Al3Ir2Mn (space group P4/mmm, No. 123)
functional: SOGGA
E_form: -0.7 eV atom⁻¹

B2 W0.5Mo0.5 (space group Pm-3m, No. 221)
functional: RPA@r2SCAN
E_form: 0.0 eV atom⁻¹

antiperovskite GaCr3N (space group Pm-3m, No. 221)
functional: LDA
E_form: -0.4 eV atom⁻¹

WReSSe3 (space group Pmn21)
functional: vdW-DF3-opt1
E_form: -0.5 eV atom⁻¹